First-principles data

At the r2SCAN level, the H–Be complex (H(i)–Be(Al)) in zinc-blende aluminum arsenide (charge 0, C3v symmetry, local vibrational mode: the 5th highest of 5, in a phonon gap) (remark: its lab check passed, but had no case like this) shows a ν_harm of 296 cm^-1. At the RPBE//r2SCAN+rVV10 level, the reaction Sn(tfac)3* + F* → Sn vacancy + SnF(tfac)3(g) (tfac = trifluoroacetylacetonate) at a top Sn atom (originally bonded to 5 O and 1 F) on fluorinated (110) surface of rutile SnO2 bearing 9.3 F atoms per nm² (surface unit cell of 1.29 nm²) (remark: not checked against measurements; a state may be metastable; crowded by its periodic images; sensitive to the slab's thickness) shows an etch product desorption energy of -1.03 eV. According to r2SCAN, Si-site Cl at the coincidence heterointerface of NiSi2(111) (Si termination) with TaN(0001) (WC prototype, Ta termination) (solute coverage 1 atom per 0.88 nm², 7:12 coincidence cell, 10.9° rotation, TaN strained -1% and -1%) (remark: not checked against measurements; an idealized interface, with no sites tried inside the TaN; the host has moments that may be an artifact; the conductor would break within itself first) has an E_FS^seg, bulk NiSi2 substitutional site to NiSi2 fracture surface (negative if bound) of -3.08 eV. According to DD-PBE0, interstitial H in amorphous Ga-Sn oxide (Ga:Sn = 1:1) (mean over sites, Fermi level at the conduction band minimum, against ½H2) (remark: a learned potential made the glass; not checked against measurements; some of its traps are shallow in r2SCAN, and may ionise in a larger cell) has an E_f (q = -1) of -0.35 eV. According to r2SCAN ΔSCF on r2SCAN+rVV10 geometries, an N atom (in C6H14N; bonded to 2 C, and to In of the surface) of the adsorbed product of the step SiH3(NiPr2) → SiH3* + NiPr2* on pristine InAs(110) (adsorbed at an areal density of 0.64/nm²) (remark: not checked against measurements; the product may have lower forms) has a N 1s core-level shift with respect to gaseous SiH3(NiPr2) (its N bound to 2 C and Si) of -2.38 eV, a ΔE_IS(N 1s) vs. N bonded to 2 C and Si in gaseous SiH3(NiPr2) of -0.14 eV and a final-state (screening) contribution to the N 1s core-level shift relative to N bonded to 2 C and Si in gaseous SiH3(NiPr2) of -2.24 eV. At the r2SCAN+rVV10 on rescaled rev-vdW-DF2 geometries level, the Pd_W defect 2.2 Å below the W(110) surface (remark: the same calculation in rev-vdW-DF2 missed its lab check on pure metals) shows an E_f(Pd_W) with respect to solid Pd and W of 1.33 eV and a segregation energy relative to the equivalent site 4.4 Å below the surface (negative if this site is favored) of -0.07 eV. At the PBEsol ΔSCF on HSE06 geometries level, a Ga atom (bonded to 4 N at 1.92 to 2.10 Å; 4.6 Å from the defect's centre; 1.5 Å into the GaN from the interface at the Ga face (0001) of GaN) at a Ga vacancy (charge -3; 6.1 Å into the GaN from the interface at the Ga face (0001) of GaN) in a stack of Al2O3-covered GaN(0001) (remark: atoms' shifts narrowly missed their lab check; one small model of the interface; the glass has partly ordered) shows a Ga 2p XPS peak shift towards higher binding energy from the mean peak position inside defect-free GaN of -0.74 eV, an initial-state contribution to the Ga 2p core-level shift relative to the mean line position inside defect-free GaN of -0.84 eV and a Ga 2p CLS, final-state term (zero at the mean line inside defect-free GaN) of 0.10 eV. At the HSE06 on r2SCAN geometries level, an O atom (bonded to 2 In and 2 Ga; to 1 In and 2 Ga without the defect; 2.94 Å from the defect) at interstitial H (charge -1; as H on metal; nearest metals In at 1.7 Å, In at 3.0 Å, Ga at 3.1 Å, Ga at 3.3 Å and Ga at 3.6 Å) in amorphous In-Ga-Zn oxide (In:Ga:Zn = 2:3:1) (remark: such values missed their lab check; a learned potential made the glass; usually not the lowest form at this charge; the sign means little, as η is near 1) shows a NQCC C_Q for ¹⁷O of 3.09 MHz. At the DD-PBE0 on HSE06 geometries level, the Y–Al complex (Y(Hf)–Al(Hf)) in HZO (HfZrO4) (Pc, #7) (polar orthorhombic phase, Hf and Zr in alternate (001) planes, charge -1, spin 1/2, about C1 symmetry, nucleus: Zr with 7 O at 2.06 to 2.33 Å, 3.62 Å from the atom with the most spin) (remark: this charge is never the stable one; the isotropic part lacks core polarization) shows a ⁹¹Zr dipolar hyperfine term T (A∥ = a_iso + 2T) of -0.47 MHz. According to r2SCAN ΔSCF on r2SCAN+rVV10 geometries, a Cl atom (bonded to Ge, and to Si of the surface) of intact adsorbed GeCl4 on bare NiSi (010) substrate (Pnma axes, b < a, c) (adsorbed at an areal density of 0.89/nm²) (remark: not checked against measurements; the thin slab distorts; the surface is metastable, as it has a lower form; partly dissociated, with a bond stretched by over 18%; at best metastable, as a reacted form is lower) has a Cl 2p3/2 binding energy shift relative to Cl bonded to Ge in gas-phase GeCl4 (work function of the adsorbate-free surface added) of -2.67 eV, a Cl 2p3/2 BE shift, initial-state part (adsorbate-free surface WF added, reference: Cl bonded to Ge in gas-phase GeCl4) of 0.21 eV and an electronic relaxation part of the work-function-corrected chlorine 2p3/2 XPS shift vs. Cl attached to Ge in GeCl4 vapour (Φ of the adsorbate-free surface added) of -2.88 eV. According to optB88-vdW on rev-vdW-DF2 geometries, an ordered monolayer of the alcohol C4H10O (R-OH → RO* + H*, R = butyl, H* on a surface anion) on bare α-Al2O3(1-102) (remark: this kind of calculation missed its lab check; at one density or more, protons moved, so the layer isn't quite the equation's product) has an optimal packing density in terms of energy per molecule, comparing 2.74 and 4.11 of 2.74 molecules/nm². At the ωB97M-V/SMD//B3LYP-D4 level, the breaking of the Zr-O bond in a cluster model of ZrO2, Zr(OH)3-OZr(OH)3, on reaction with HF in the aqueous phase (6 additional explicit H₂O, etchant at 1 mol L⁻¹, path starting with binding of the new group at the metal center) (remark: this method missed its lab check; the vibrations don't confirm a saddle; includes the metal's uptake of water; the metal may hold too few waters; forms with a further bridge, which can be much lower, were left out) shows a relative electronic energy of TS4 (Zr–O bond breaking, separated reactants set to zero) of -178.8 kJ/mol. According to r2SCAN+rVV10, the band of the bend of OH bonded to two Hf (the 4th highest in wavenumber of 4 such; one mode per cell) at the reacting site after the step O-H* + Si(nPr)Cl3 → O-Si(nPr)Cl2* + HCl on hydroxylated m-HfO2(-111) with 2.3 terminal and 2.3 bridging OH groups per nm² (1.3 nm² supercell) (remark: not checked against measurements; the product may have lower forms) has an IR intensity per cell from the dynamic dipole normal to the surface of 4.8 km/mol. At the harmonic transition-state theory on r2SCAN+rVV10//rev-vdW-DF2 level, the reaction SiH3Cl* → SiH2Cl* + H* on Si-terminated tetragonal MoSi2(112) precovered with 3.6 (Cp) per nm² (1.65 nm² surface supercell) (remark: the same calculation in rev-vdW-DF2 missed its lab check on clean surfaces' barriers; the layer rearranges into a higher form than its reference, and a lower one may exist; the search may have missed a lower arrangement of the layer) shows a log10 of the forward rate constant in s⁻¹ at 200 °C of 3.7, a log10 of the forward rate constant in s⁻¹ at 300 °C of 5.1, a log10 of the forward rate constant in s⁻¹ at 400 °C of 6.0, a log10 k_b (s⁻¹ per site, unit coverages) at 300 °C of 5.4 and a base-10 logarithm of the reaction probability per incident gas molecule at 300 °C, if not blocked by the layer of -8.1. According to ωB97M-V/C-PCM//B3LYP-D4, the aqueous cleavage of the In-N bond of InCl2(H2O)-NHIn(OH)2(H2O) (a cluster model of InN) by HF2⁻ (3 further explicit waters, etchant at 1 mol/L, an alternative to the lowest path found, a path on which the metal first binds the new group) (remark: this method missed its lab check; the metal has fewer neighbors than in many solids, so may react far more easily than its film; the metal may hold too few waters; ωB97M-V's barriers on metals are below measured ones; forms with a further bridge, which can be much lower, were left out) has an overall free-energy barrier ΔG‡ (25 °C, largest climb from the reactants or any earlier minimum) of 78.8 kJ/mol. According to r2SCAN molecular dynamics, the recoil ejection of Cl from the surface of (110)-oriented aluminum with 2.2 × 10¹⁴ chlorine atoms/cm² added to its bare surface (outermost Cl atom with 1 Cl-Al bond to the surface, 5.266 eV recoil along the outward surface normal, 0.90 nm² cell, 0 K, single trajectory) has a height of the Cl atom above its initial position at 9.96 fs of 0.52 Å, a height of the Cl atom above its initial position at 21.62 fs of 1.05 Å, a height of the Cl atom above its initial position at 35.15 fs of 1.58 Å, a height of the Cl atom above its initial position at 48.12 fs of 2.03 Å, a height of the Cl atom above its initial position at 65.86 fs of 2.56 Å and a height of the Cl atom above its initial position at 82.27 fs of 3.01 Å. According to r2SCAN on r2SCAN+rVV10 geometries, a surface O atom (bonded to 3 In, and to Si of the adsorbate; 0.2 Å above the adsorbate-free surface's top heavy atom) beside reacted SiH2I2 (split into H2ISi (on O) and I (on In)) on pristine bixbyite-type In2O3(111) (adsorbed at an areal density of 0.56/nm²) (remark: other products may be lower) has a Bader effective charge of oxygen in the ground state of -1.51 e and a Bader charge of O with the core hole (hole charge included) of -0.91 e. At the HSE06 level, an O vacancy with added S near the interface of nitrided SiO2 on the polar faces of 4H-SiC (Si-face (0001) 4H-SiC/nitrided a-SiO2 interface 1, 0.9 Å on the SiO2 side) (remark: one site in one model) shows a net spin moment of the cell at charge 0 of 0.00 μB, a nearest-neighbor distance of the S atom, to Si, charge state 0 of 2.097 Å and a q_IAO(S), charge state 0 of -0.42 e. According to HSE06, the Ti–N complex (Ti(Hf)–N(O)) in zircon-type hafnium silicate (lowest-energy configuration for each charge state) (remark: not checked against measurements) has an acceptor ionization energy (-/0) of 2.23 eV, a d(E_T − E_V)/dp, 0/-1 level of 14 meV/GPa and a d(E_C − E_T)/dp, 0/-1 level of 11 meV/GPa. At the binary-encounter-Bethe (BEB) theory on G0W0 levels//ωB97X-D3(BJ) level, gaseous Ni(CO)3(NCMe) (name: (acetonitrile)tricarbonylnickel) (remark: not checked against measurements) shows a total cross section for ionization by electron impact at 50 eV of 17.7 Å², a total cross section for ionization by electron impact at 70 eV of 19.7 Å², a total cross section for ionization by electron impact at 100 eV of 20.3 Å², a total cross section for ionization by electron impact at 200 eV of 17.7 Å², a total cross section for ionization by electron impact at 500 eV of 11.5 Å² and a total cross section for ionization by electron impact at 1000 eV of 7.26 Å². According to HSE06 on r2SCAN geometries, a Zn atom (neighbours O at 1.97, 1.98, 2.12 and 2.17 Å; H at 1.72 Å; nearest metal Ga at 2.69 Å; 1.72 Å from the defect) at an O vacancy holding one H (charge -1; as H on metal; the missing O was bonded to 2 Ga and 1 Zn; nearest metals Ga at 1.6 Å, Ga at 1.6 Å, Zn at 2.3 Å, Ga at 2.9 Å and Ga at 3.1 Å) in amorphous Ga-Zn oxide (Ga:Zn = 5:1) (remark: such values missed their lab check; a learned potential made the glass; metals trap two of the electrons) has a ⁶⁷Zn C_Q of 19.5 MHz and an EFG tensor asymmetry of 0.87. At the r2SCAN+rVV10 level, a 2-atom Mn cluster on the bare InP(110) surface (putative global minimum, unreacted with the surface) (remark: this method missed its lab check; an atom lies within the surface; the intact adatom is only metastable; a much lower form may have been missed; rests on an intact structure that is metastable against reacting with the surface; the heaped form may be barely stable, or a saddle) shows a cluster binding energy per atom vs. separated adatoms on the surface (positive = bound) of 0.10 eV and a detachment energy of one atom to an isolated adatom of 0.20 eV. According to LDA on r2SCAN+rVV10 geometries, a freestanding (111)-oriented nonpolar Pbcn ZrO2 thin film with a thickness of 5 cation layers (Miller indices referred to a 5.0 × 5.6 × 5.2 Å cell, 1 HF adsorbed per 48 Å² surface cell on each side) (remark: not checked against measurements; the Pbcn crystal isn't quite a minimum; the bare film is only metastable; it may have no barrier to the lower form; only metastable) has a ΔE_ads per HF vs. the bare slab (exothermic if negative) of -2.830 eV. At the r2SCAN level, the 13 non-hydroxyl O atoms (those within 4 Å of the defect) at interstitial H (charge +1; as a hydroxyl; nearest metals Ga at 2.4 Å, Zn at 2.5 Å, Ga at 3.2 Å, Ga at 3.3 Å and In at 3.4 Å) in a-InGaZnO4 (cooling rate 270 K/ps) (remark: not checked against measurements; a learned potential made the glass; without the cell's charged background, about 0.2 eV higher per unit of positive charge) shows an average initial-state O 1s core-level binding energy shift relative to the same atoms in the defect-free structure of 0.09 eV.